First-principles data

Task: estimate the MACE-MPA-0 (machine-learned potential) result for Al₅As₂Sb₃ (space group R3m, #160).
Answer: ΔEf -0.3 eV per atom

Q: What does hybrid DFT (HSE06) give for CuPt₂W (space group Pmmm, #47)?
A: The ΔEf is -0.2 eV per atom.